First-principles data

HfGe2SiO8 [P2, #3] was studied in DFT-PBE (remark: doubtful), where its mean distance between the hafnium site and the 6 closest atoms equals 2.089 Å.
Within DFT-PBEsol, CaLa2HfO6 [P2_1/c, #14] is found to have a mean distance between the hafnium site and the 6 closest atoms of 2.079 Å.
Within DFT-PBEsol, Ge3HfO8 [P2/m, #10] is found to have a mean distance between the hafnium site and the 6 closest atoms of 2.045 Å.
Within DFT-PBE, MgHfSi2O7 [C2, #5] is found to have a mean distance between the hafnium site and the 6 closest atoms of 2.100 Å.
Within DFT-PBEsol, Ruddlesden-Popper Sr2HfO4 [I4/mmm] (remark: doubtful) is found to have a mean distance between the hafnium site and the 6 closest atoms of 2.051 Å.
CdHfMoO6 [P312, #149] was studied in DFT-r2SCAN (remark: doubtful), where its mean distance between the hafnium site and the 6 closest atoms equals 2.062 Å.
WHfO4 [P2/c] was studied in DFT-PBE, where its mean distance between the hafnium site and the 6 closest atoms equals 2.087 Å.
Within DFT-PBEsol, Zr4Hf3N7 [C2/m, #12] is found to have a mean distance between the hafnium site and the 6 closest atoms of 2.244 Å.
TiHfNbN3 [P3m1] was studied in DFT-r2SCAN (remark: doubtful), where its mean distance between the hafnium site and the 6 closest atoms equals 2.207 Å.
TiHfS2Se2 [P2/m, #10] was studied in PBE+D3(BJ), where its mean distance between the hafnium site and the 6 closest atoms equals 2.599 Å.
W3HfSe5Te3 [Pm, #6] was studied in PBE+D3(BJ), where its mean distance between the hafnium site and the 6 closest atoms equals 2.646 Å.
Within DFT-PBEsol, Hf7NbN8 [C2/m, #12] is found to have a mean distance between the hafnium site and the 6 closest atoms of 2.240 Å.